Calculated properties

When alpha-BiNbO₄ is calculated with r²SCAN's bands fitted to HSE06's (with spin-orbit coupling), the HSE06 band gap of the underlying bands, including spin–orbit coupling is 4.11 eV. When CsAgTe2 in C2/m is calculated with r²SCAN's bands fitted to HSE06's (with spin-orbit coupling), the HSE06 band gap of the underlying bands, including spin–orbit coupling is 0.70 eV. When trigonal ordered Ga₀.₅Al₀.₅N in No. 156 is calculated with r²SCAN's bands fitted to HSE06's (with spin-orbit coupling), the HSE06 band gap of the underlying bands, including spin–orbit coupling is 4.23 eV. We ran r²SCAN's bands fitted to HSE06's (with spin-orbit coupling) on tetragonal TlGaTe₂ in No. 140 and found that its HSE06 band gap of the underlying bands, including spin–orbit coupling is 0.81 eV. When tetragonal Cu₂CdO₄ in No. 88 is calculated with r²SCAN's bands fitted to HSE06's (with spin-orbit coupling), the HSE06 band gap of the underlying bands, including spin–orbit coupling is 1.73 eV. When tetragonal Ge₃P₄ in No. 121 (temperature: 600, bands: hse06, carriers: electrons, doping: 19) is calculated with r²SCAN's bands fitted to HSE06's (with spin-orbit coupling), the HSE06 band gap of the underlying bands, including spin–orbit coupling is 0.53 eV. We ran r²SCAN's bands fitted to HSE06's (with spin-orbit coupling) on scheelite SrWO₄ in No. 88 and found that its HSE06 band gap of the underlying bands, including spin–orbit coupling is 6.01 eV. We ran r²SCAN's bands fitted to HSE06's (with spin-orbit coupling) on rhombohedral Zn₃Al₂Te₆ in No. 146 and found that its HSE06 band gap of the underlying bands, including spin–orbit coupling is 2.24 eV. When trigonal ordered MoTe₀.₅Se₁.₅ in No. 156 is calculated with r²SCAN's bands fitted to HSE06's (with spin-orbit coupling), the HSE06 band gap of the underlying bands, including spin–orbit coupling is 1.05 eV. When β-LiGaO₂ is calculated with r²SCAN's bands fitted to HSE06's (with spin-orbit coupling), the HSE06 band gap of the underlying bands, including spin–orbit coupling is 5.12 eV. When orthorhombic ZrGeTe₄ in No. 36 (temperature: 600, bands: hse06, carriers: holes, doping: 19) is calculated with r²SCAN's bands fitted to HSE06's (with spin-orbit coupling), the HSE06 band gap of the underlying bands, including spin–orbit coupling is 0.47 eV. We ran r²SCAN's bands fitted to HSE06's (with spin-orbit coupling) on L-Mg₂NF and found that its HSE06 band gap of the underlying bands, including spin–orbit coupling is 3.67 eV.